{"compound": "ZnInGaO₄", "space_group": "R3m, no. 160", "system": "Mn atom occupying a Ga lattice site, ordered host lattice, charge-neutral defect with 4 unpaired electron spins, N_defect = 1 x 10^20 cm^-3", "method": "r2SCAN + T-matrix and Boltzmann transport", "remark": "this method missed its lab check; leaves out scattering by the defect's spin or reorientation; the real, disordered material conducts heat much less well", "mean phonon-defect scattering rate (0.5 THz) [ns⁻¹]": 0.0031, "mean phonon-defect scattering rate (1 THz) [ns⁻¹]": 0.043, "mean phonon-defect scattering rate (1.5 THz) [ns⁻¹]": 0.23, "mean phonon-defect scattering rate (2 THz) [ns⁻¹]": 0.74, "mean phonon-defect scattering rate (3 THz) [ns⁻¹]": 13, "mean phonon-defect scattering rate (4 THz) [ns⁻¹]": 8.0}